Calculated properties

- Ti2O3 (space group Immm, #71), gap: own, wavelength: 380, thickness: 30: r2SCAN+U with independent particles and r2SCAN+U's gap difference in optical absorption threshold between polarizations 0.10 eV, optical absorption coefficient α at 380 nm 9.42 per μm, photovoltaic efficiency limit for an absorber thickness of 30 nm 1.6 %, IPA optical dielectric constant 5.36 [measured: Ti2O3 (R-3c): electronic permittivity = 27.7 (along c, IR reflectance oscillator fit)]
- LiBO2 (space group Pbcm), gap: HSE06, wavelength: 589, thickness: 500: r2SCAN with independent particles and HSE06's gap difference in optical absorption threshold between polarizations 0.40 eV, optical absorption coefficient α at 589 nm 0.00 per μm, photovoltaic efficiency limit for an absorber thickness of 500 nm 0.0 %, IPA optical dielectric constant 2.51, Abbe number 73.1
- Zn4Sn2SeS3Cl8 (space group P2/c, #13): r2SCAN+rVV10 with independent particles and HSE06's gap difference in optical absorption threshold between polarizations 1.26 eV, IPA optical dielectric constant 4.08, photovoltaic efficiency limit for an absorber thickness of 500 nm 6.7 %, optical absorption coefficient α at 589 nm 0.00 per μm
- MoB2O6 (space group C2, #5), gap: HSE06, wavelength: 589, thickness: 500: r2SCAN with independent particles and HSE06's gap difference in optical absorption threshold between polarizations 0.03 eV, optical absorption coefficient α at 589 nm 0.00 per μm, photovoltaic efficiency limit for an absorber thickness of 500 nm 0.0 %, IPA optical dielectric constant 2.82, Abbe number 35.1
- Cd2TiNbO6 (space group R-3, #148), gap: HSE06, wavelength: 589, thickness: 500: r2SCAN with independent particles and HSE06's gap difference in optical absorption threshold between polarizations 0.00 eV, optical absorption coefficient α at 589 nm 0.00 per μm, photovoltaic efficiency limit for an absorber thickness of 500 nm 6.2 %, IPA optical dielectric constant 4.80, Abbe number 9.2
- LaDyTi2O5S2 (space group I4mm, #107), gap: HSE06, wavelength: 589, thickness: 500: r2SCAN with independent particles and HSE06's gap difference in optical absorption threshold between polarizations 0.03 eV, optical absorption coefficient α at 589 nm 0.16 per μm, photovoltaic efficiency limit for an absorber thickness of 500 nm 7.4 %, IPA optical dielectric constant 5.71
- ilmenite-type CuVO3 (space group R-3, #148): r2SCAN+U with independent particles and r2SCAN+U's gap difference in optical absorption threshold between polarizations 0.08 eV, IPA optical dielectric constant 18.97, optical absorption coefficient α at 589 nm 63.34 per μm, photovoltaic efficiency limit for an absorber thickness of 30 nm 18.6 %
- Rb4NaLu3Ta2O12 (space group P21212, #18), gap: HSE06, wavelength: 589, thickness: 500: r2SCAN with independent particles and HSE06's gap difference in optical absorption threshold between polarizations 0.10 eV, optical absorption coefficient α at 589 nm 0.00 per μm, photovoltaic efficiency limit for an absorber thickness of 500 nm 0.0 %, IPA optical dielectric constant 3.28, Abbe number 40.7
- Ga2GeTe (space group I-42d, #122), gap: HSE06, wavelength: 1550, thickness: 500: r2SCAN with independent particles and HSE06's gap difference in optical absorption threshold between polarizations 0.10 eV, optical absorption coefficient α at 1550 nm 0.00 per μm, photovoltaic efficiency limit for an absorber thickness of 500 nm 29.1 %, IPA optical dielectric constant 12.45
- GaGeSe (space group R-3m, #166): r2SCAN+D4 with independent particles and HSE06's gap difference in optical absorption threshold between polarizations 1.09 eV, photovoltaic efficiency limit for an absorber thickness of 500 nm 26.5 %, IPA optical dielectric constant 9.02, optical absorption coefficient α at 589 nm 2.70 per μm
- NaScTi2O6 (space group R-3, #148), gap: HSE06, wavelength: 589, thickness: 500: r2SCAN with independent particles and HSE06's gap difference in optical absorption threshold between polarizations 0.08 eV, optical absorption coefficient α at 589 nm 0.00 per μm, photovoltaic efficiency limit for an absorber thickness of 500 nm 0.0 %, IPA optical dielectric constant 3.73, Abbe number 29.4
- KInBr2 (space group P21/m), gap: HSE06, wavelength: 589, thickness: 500: r2SCAN+rVV10 with independent particles and HSE06's gap difference in optical absorption threshold between polarizations 2.83 eV, photovoltaic efficiency limit for an absorber thickness of 500 nm 31.4 %, IPA optical dielectric constant 4.74
- Ga2Ge2SeS (space group P3m1, #156): r2SCAN+D4 with independent particles and HSE06's gap difference in optical absorption threshold between polarizations 1.34 eV, photovoltaic efficiency limit for an absorber thickness of 500 nm 17.6 %, IPA optical dielectric constant 8.60, optical absorption coefficient α at 589 nm 2.52 per μm
- Li2ScZrSb8O15N (space group C2, #5), gap: HSE06, wavelength: 589, thickness: 500: r2SCAN+rVV10 with independent particles and HSE06's gap difference in optical absorption threshold between polarizations 0.40 eV, optical absorption coefficient α at 589 nm 0.00 per μm, photovoltaic efficiency limit for an absorber thickness of 500 nm 2.1 %, IPA optical dielectric constant 4.55, Abbe number 17.4
- YCuO3 (space group Pnma, #62): r2SCAN+U+rVV10 with independent particles and r2SCAN+U+rVV10's gap difference in optical absorption threshold between polarizations 0.15 eV, IPA optical dielectric constant 9.52
- chalcopyrite LiInTe2 (space group I-42d), gap: G0W0, wavelength: 589, thickness: 500: r2SCAN+rVV10 with independent particles and G0W0's gap difference in optical absorption threshold between polarizations 0.08 eV, optical absorption coefficient α at 589 nm 0.00 per μm, photovoltaic efficiency limit for an absorber thickness of 500 nm 7.1 %, IPA optical dielectric constant 6.13
- YSiBrF4 (space group P21/m): r2SCAN with independent particles and HSE06's gap difference in optical absorption threshold between polarizations 3.24 eV, IPA optical dielectric constant 2.67, photovoltaic efficiency limit for an absorber thickness of 500 nm 4.0 %, optical absorption coefficient α at 589 nm 0.00 per μm
- AlCr12Rh7O48 (space group R3): r2SCAN+U with independent particles and r2SCAN+U's gap difference in optical absorption threshold between polarizations 0.00 eV, IPA optical dielectric constant 8.65, optical absorption coefficient α at 589 nm 29.68 per μm, photovoltaic efficiency limit for an absorber thickness of 30 nm 21.0 %
- TiVO3 (space group R-3, #148), gap: own, wavelength: 589, thickness: 500: r2SCAN+U with independent particles and r2SCAN+U's gap difference in optical absorption threshold between polarizations 0.00 eV, optical absorption coefficient α at 589 nm 33.01 per μm, photovoltaic efficiency limit for an absorber thickness of 500 nm 23.5 %, IPA optical dielectric constant 9.43
- NbMoO4 (space group P21212, #18): r2SCAN+U with independent particles and r2SCAN+U's gap difference in optical absorption threshold between polarizations 0.04 eV, IPA optical dielectric constant 6.70, optical absorption coefficient α at 589 nm 12.53 per μm, photovoltaic efficiency limit for an absorber thickness of 30 nm 10.6 %
- PtGaIrSiS2 (space group P21), gap: HSE06, wavelength: 230, thickness: 500: r2SCAN with independent particles and HSE06's gap difference in optical absorption threshold between polarizations 0.13 eV, optical absorption coefficient α at 230 nm 134.67 per μm, photovoltaic efficiency limit for an absorber thickness of 500 nm 27.1 %, IPA optical dielectric constant 13.46
- rhombohedral PbZrO3 (space group R3c, #161), gap: G0W0, wavelength: 589, thickness: 500: r2SCAN+rVV10 with independent particles and G0W0's gap difference in optical absorption threshold between polarizations 0.00 eV, optical absorption coefficient α at 589 nm 0.00 per μm, photovoltaic efficiency limit for an absorber thickness of 500 nm 0.0 %, IPA optical dielectric constant 5.18, Abbe number 26.5 [measured: PbZrO3 (Pbam): electronic permittivity = 4.8]
- orthorhombic CaHfO3, gap: G0W0, wavelength: 589, thickness: 500: r2SCAN with independent particles and G0W0's gap difference in optical absorption threshold between polarizations 0.12 eV, optical absorption coefficient α at 589 nm 0.00 per μm, photovoltaic efficiency limit for an absorber thickness of 500 nm 0.0 %, IPA optical dielectric constant 3.64, Abbe number 54.4
- MgHgAuAlO4 (space group P2/m, #10): r2SCAN with independent particles and HSE06's gap difference in optical absorption threshold between polarizations 1.33 eV, IPA optical dielectric constant 6.51, photovoltaic efficiency limit for an absorber thickness of 500 nm 20.0 %, optical absorption coefficient α at 589 nm 2.78 per μm
- WS2 (space group P-62c, #190), gap: HSE06, wavelength: 589, thickness: 500: r2SCAN+rVV10 with independent particles and HSE06's gap difference in optical absorption threshold between polarizations 0.78 eV, optical absorption coefficient α at 589 nm 0.00 per μm, photovoltaic efficiency limit for an absorber thickness of 500 nm 9.9 %, IPA optical dielectric constant 10.13 [measured: WS2 (3R, R3m): electronic permittivity = 6.8 (along c, from reflectance at 0.83 um, at liquid-nitrogen temperature)]
- Ba2CuO3 (space group Immm, #71): r2SCAN+U with independent particles and r2SCAN+U's gap difference in optical absorption threshold between polarizations 1.28 eV, IPA optical dielectric constant 5.84, optical absorption coefficient α at 589 nm 9.26 per μm
- Sr2AgO3 (space group Cmcm, #63): r2SCAN with independent particles and HSE06's gap difference in optical absorption threshold between polarizations 0.27 eV, IPA optical dielectric constant 5.89, photovoltaic efficiency limit for an absorber thickness of 500 nm 22.5 %, optical absorption coefficient α at 589 nm 11.66 per μm
- CdMnO3 (space group Pnma, #62): r2SCAN+U with independent particles and r2SCAN+U's gap difference in optical absorption threshold between polarizations 0.17 eV, IPA optical dielectric constant 10.91, optical absorption coefficient α at 589 nm 19.01 per μm, photovoltaic efficiency limit for an absorber thickness of 50 nm 11.2 %
- wurtzite ZnS, gap: G0W0, wavelength: 193, thickness: 500: r2SCAN with independent particles and G0W0's gap difference in optical absorption threshold between polarizations 0.06 eV, optical absorption coefficient α at 193 nm 82.28 per μm, photovoltaic efficiency limit for an absorber thickness of 500 nm 0.5 %, IPA optical dielectric constant 5.00, Abbe number 22.5 [measured: ZnS (cubic, F-43m): electronic permittivity = 5.13]
- Rb2KTe3 (space group Pbam, #55): r2SCAN+rVV10 with independent particles and HSE06's gap difference in optical absorption threshold between polarizations 1.40 eV, IPA optical dielectric constant 5.57, photovoltaic efficiency limit for an absorber thickness of 500 nm 19.0 %, optical absorption coefficient α at 589 nm 8.13 per μm
- Rb2TiAs2 (space group Ibam, #72), gap: own, wavelength: 589, thickness: 500: r2SCAN with independent particles and r2SCAN+rVV10's gap difference in optical absorption threshold between polarizations 0.91 eV, optical absorption coefficient α at 589 nm 7.16 per μm, photovoltaic efficiency limit for an absorber thickness of 500 nm 16.2 %, IPA optical dielectric constant 8.97
- layered LiNbO2: r2SCAN with independent particles and HSE06's gap difference in optical absorption threshold between polarizations 0.53 eV, IPA optical dielectric constant 7.79, photovoltaic efficiency limit for an absorber thickness of 500 nm 14.2 %, optical absorption coefficient α at 589 nm 0.00 per μm